pristine ruthenium (0001) substrate, C atom (bonded to N and 3 C) of intact adsorbed Ta(NtBu)(NEt2)3, coverage = 0.63/nm2 by r²SCAN ΔSCF on r²SCAN+rVV10 geometries (remark: not checked against measurements) → core-level C 1s binding-energy shift (relative to C bonded to N and 3 C in gaseous Ta(NtBu)(NEt2)3, after adding the adsorbate-free surface's work function) 0.28 eV, initial-state part of the C 1s shift (relative to C bonded to N and 3 C in gaseous Ta(NtBu)(NEt2)3, after adding the adsorbate-free surface's work function) 2.16 eV, final-state (screening) part of the C 1s shift (relative to C bonded to N and 3 C in gaseous Ta(NtBu)(NEt2)3, after adding the adsorbate-free surface's work function) -1.88 eV
3C-silicon carbide [F-43m, no. 216], B_Si–B_Si complex, 3C polytype, charge 0, Cs symmetry, local vibrational mode: the 3rd highest of 4, mostly of atoms other than the defect's B and B, in a phonon gap by PBEsol at r²SCAN's lattice (remark: its lab check passed, but had no case like this) → harmonic wavenumber ν̃ 674 cm⁻¹
aqueous cleavage of the Sn-O bond of Sn(CH3)(OH)2-OSn(OH)2CH3 (a cluster model of a tin-oxo resist) by H2O2 (keeping its O-O bond), 3 additional explicit waters, etchant concentration 1 mol/L, via initial coordination of the entering group to the metal by ωB97M-V/SMD//B3LYP-D4 (remark: this method missed its lab check; includes the metal's uptake of water; the metal may hold too few waters; forms with a further bridge, which can be much lower, were left out) → ΔE_el(separated reactants → product complex) -76.4 kJ/mol
hydroxylated monoclinic HfO2(001), with 7.6 bridging OH per nm², surface Hf atom (bonded to 6 O, and to Cl of the adsorbate; 1.1 Å below the adsorbate-free surface's top heavy atom) beside the adsorbed product of the step O-H* + O-HfCl3* → (O)2HfCl2* + HCl (earlier: HfCl4 binds at O-H and loses Cl as HCl), coverage 0.95 per nm² by r²SCAN+rVV10 (remark: the product may have lower forms) → distance from Hf to its nearest bonded O neighbour 2.07 angstrom, maximum Hf–O bond length 2.27 angstrom, interatomic distance of the Hf-Cl bond (substrate to adsorbate) 2.77 angstrom
amorphous gallium zinc oxide with an atomic Ga:Zn ratio of 2:1, H on metal at an O vacancy holding one H (charge -1; with two electrons trapped on metals) by LAK on r²SCAN geometries (remark: such values missed their lab check, which had only other elements; a learned potential made the glass; some sites may ionize in a larger cell; some sites include a lasting rearrangement of the glass) → mean magnitude of the ²H quadrupolar coupling constant C_Q over 26 sites 0.074 MHz, min. absolute ²H QCC (C_Q, 26 sites) 0.036 MHz, largest absolute ²H quadrupole coupling constant C_Q among 26 sites 0.096 MHz, ²H NQCC (C_Q) magnitude scatter (1σ, N = 26 sites) 0.018 MHz, average absolute quadrupolar coupling constant C_Q of H-2, 5 sites bonded to 1 Ga 0.078 MHz, average absolute quadrupolar coupling constant C_Q of H-2, 8 sites bonded to 2 Ga 0.077 MHz
Si diffusion along the Σ11 (332)[1-10] symmetric tilt grain boundary in bcc W by DFT-PBEsol (remark: the same calculation in r2SCAN missed its lab check) → ΔE_sub of Si relative to the most stable Si state there 0.00 eV, relative stability of the Si_W–V_W pair (energy above the most stable Si state there) 1.38 eV, Si interstitial(cy) energy relative to the Si ground-state configuration there 0.58 eV
clean β-Ga2O3(010) surface, surface O atom (bonded to 2 Ga, and to Si of the adsorbate; 0.1 Å above the adsorbate-free surface's top heavy atom; O-Ga 1.87 to 2.11 Å, O-adsorbate Si 1.64 Å) beside reacted SiH(NMe2)3 (split into C4H12N2Si (on Ga and O), H (on Ga) and C2H6N (on Ga)), coverage = 0.73/nm2 by r²SCAN on r²SCAN+rVV10 geometries (remark: the surface is metastable, as it has a lower form; other products may be lower) → Bader charge on O in the ground state -1.48 e, QTAIM charge of O in the presence of the core hole, including the hole's charge -0.87 e
monoclinic zirconia [P21/c, no. 14], C_O defect, on O bonded to 3 Zr at 2.09 Å on average, magnetization 1 μB per cell at charge +3 and 2 μB per cell at charge +2 by DFT-HSE06 (remark: it has rearranged away from the named sites; one charge is never the lowest (negative U); the spin is unsure) → E(2+/3+) - E_VBM 3.09 eV, E_CBM - E(2+/3+) 2.20 eV